First-principles data

MgCu₄In in F4̄3m; r2SCAN; lowest principal value of ρe-ph at 300 K from the r2SCAN functional 8.88 μΩ-cm; r2SCAN electrical resistivity anisotropy ratio (max/min) 1.00; ρph(77 K) from Ziman's formula with r2SCAN 1.56 μΩ-cm; temperature coefficient of the phonon-limited resistivity at 300 K in r2SCAN 0.355 % per K; Drude mean free time of electrons at 300 K from the r2SCAN functional 11.6 fs; unscreened plasma frequency ωp from the r²SCAN functional 6.89 eV
HoPtAl in Pnma; r2SCAN; lowest principal value of ρe-ph at 300 K from the r2SCAN functional 25.52 μΩ-cm
TiV₅C₆ in C2/m; r2SCAN; lowest principal value of ρe-ph at 300 K from the r2SCAN functional 39.75 μΩ-cm
YCu₄Be in P6̄m2; r2SCAN; lowest principal value of ρe-ph at 300 K from the r2SCAN functional 12.26 μΩ-cm
Tb₅As₄S in I4/m; r2SCAN; lowest principal value of ρe-ph at 300 K from the r2SCAN functional 18.74 μΩ-cm
BaCu₂As₂ in I4/mmm; r2SCAN; lowest principal value of ρe-ph at 300 K from the r2SCAN functional 40.92 μΩ-cm
Zr₃Nb₂Ge₃ in P6₃/mcm; r2SCAN; lowest principal value of ρe-ph at 300 K from the r2SCAN functional 33.00 μΩ-cm
La₂PdAl₄Ge₂ in I4/mmm; r2SCAN; lowest principal value of ρe-ph at 300 K from the r2SCAN functional 33.51 μΩ-cm
ThB6 in Pm-3m; r2SCAN; lowest principal value of ρe-ph at 300 K from the r2SCAN functional 6.52 μΩ-cm
Nb₂RuAl₃ in P6₃/mmc; r2SCAN; lowest principal value of ρe-ph at 300 K from the r2SCAN functional 37.52 μΩ-cm; r2SCAN electrical resistivity anisotropy ratio (max/min) 1.43; Ziman resistivity ρe-ph at T = 77 K 6.81 μΩ-cm; temperature coefficient of the phonon-limited resistivity at 300 K in r2SCAN 0.371 % per K; Drude mean free time of electrons at 300 K from the r2SCAN functional 8.8 fs; unscreened plasma frequency ωp from the r²SCAN functional 3.45 eV
Nb3Rh in Pm-3n; r2SCAN; lowest principal value of ρe-ph at 300 K from the r2SCAN functional 33.16 μΩ-cm; r2SCAN electrical resistivity anisotropy ratio (max/min) 1.00; ρph(77 K) from Ziman's formula with r2SCAN 4.89 μΩ-cm; temperature coefficient of the phonon-limited resistivity at 300 K in r2SCAN 0.364 % per K; Drude mean free time of electrons at 300 K from the r2SCAN functional 9.9 fs; unscreened plasma frequency ωp from the r²SCAN functional 3.87 eV
Sr₂InGe in P2₁/m; r2SCAN; lowest principal value of ρe-ph at 300 K from the r2SCAN functional 53.34 μΩ-cm; r2SCAN electrical resistivity anisotropy ratio (max/min) 5.61; ρph(77 K) from Ziman's formula with r2SCAN 18.53 μΩ-cm; temperature coefficient of the phonon-limited resistivity at 300 K in r2SCAN 0.346 % per K; Drude mean free time of electrons at 300 K from the r2SCAN functional 12.9 fs; unscreened plasma frequency ωp from the r²SCAN functional 2.03 eV
Zr3GaN in Cmcm; r2SCAN; lowest principal value of ρe-ph at 300 K from the r2SCAN functional 17.46 μΩ-cm
CaAg₁₀Zn₂ in Fmmm; r2SCAN; lowest principal value of ρe-ph at 300 K from the r2SCAN functional 7.57 μΩ-cm
Ca₂GaSi₃ in Imm2; r2SCAN; lowest principal value of ρe-ph at 300 K from the r2SCAN functional 23.30 μΩ-cm; r2SCAN electrical resistivity anisotropy ratio (max/min) 2.02; ρph(77 K) from Ziman's formula with r2SCAN 5.37 μΩ-cm; temperature coefficient of the phonon-limited resistivity at 300 K in r2SCAN 0.368 % per K; Drude mean free time of electrons at 300 K from the r2SCAN functional 8.0 fs; unscreened plasma frequency ωp from the r²SCAN functional 4.30 eV
Ni₃PdSi₄ in Pm; r2SCAN; lowest principal value of ρe-ph at 300 K from the r2SCAN functional 11.18 μΩ-cm
Sc₆Ni₂Al in Immm; r2SCAN; lowest principal value of ρe-ph at 300 K from the r2SCAN functional 148.01 μΩ-cm; r2SCAN electrical resistivity anisotropy ratio (max/min) 2.60; Ziman resistivity ρe-ph at T = 77 K 39.74 μΩ-cm; temperature coefficient of the phonon-limited resistivity at 300 K in r2SCAN 0.358 % per K; Drude mean free time of electrons at 300 K from the r2SCAN functional 9.1 fs; unscreened plasma frequency ωp from the r²SCAN functional 1.51 eV
Zr₆C₅ in C2/m; r2SCAN; lowest principal value of ρe-ph at 300 K from the r2SCAN functional 17.59 μΩ-cm; density × phonon-limited electrical resistivity at 300 K 130.9 μΩ cm g/cm³
Y₂NiGaGe₅ in Amm2; r2SCAN; lowest principal value of ρe-ph at 300 K from the r2SCAN functional 33.06 μΩ-cm; r2SCAN electrical resistivity anisotropy ratio (max/min) 5.37; ρph(77 K) from Ziman's formula with r2SCAN 8.39 μΩ-cm; temperature coefficient of the phonon-limited resistivity at 300 K in r2SCAN 0.352 % per K; Drude mean free time of electrons at 300 K from the r2SCAN functional 6.0 fs; unscreened plasma frequency ωp from the r²SCAN functional 4.25 eV
RuCu2Zn5 in I4/mmm; r2SCAN; lowest principal value of ρe-ph at 300 K from the r2SCAN functional 17.46 μΩ-cm; r2SCAN electrical resistivity anisotropy ratio (max/min) 2.38; ρph(77 K) from Ziman's formula with r2SCAN 4.38 μΩ-cm; temperature coefficient of the phonon-limited resistivity at 300 K in r2SCAN 0.347 % per K; Drude mean free time of electrons at 300 K from the r2SCAN functional 8.5 fs; unscreened plasma frequency ωp from the r²SCAN functional 5.15 eV
Tm₂GaGe in P2₁/m; r2SCAN; lowest principal value of ρe-ph at 300 K from the r2SCAN functional 17.00 μΩ-cm
Li₂CuGa in F4̄3m; r2SCAN; lowest principal value of ρe-ph at 300 K from the r2SCAN functional 7.01 μΩ-cm
Ti₅B₆ in Cmmm; r2SCAN; lowest principal value of ρe-ph at 300 K from the r2SCAN functional 9.61 μΩ-cm
Y₂ZnS in Cmcm; r2SCAN; lowest principal value of ρe-ph at 300 K from the r2SCAN functional 48.34 μΩ-cm; r2SCAN electrical resistivity anisotropy ratio (max/min) 1.89; ρph(77 K) from Ziman's formula with r2SCAN 11.69 μΩ-cm; temperature coefficient of the phonon-limited resistivity at 300 K in r2SCAN 0.351 % per K; Drude mean free time of electrons at 300 K from the r2SCAN functional 7.3 fs; unscreened plasma frequency ωp from the r²SCAN functional 3.28 eV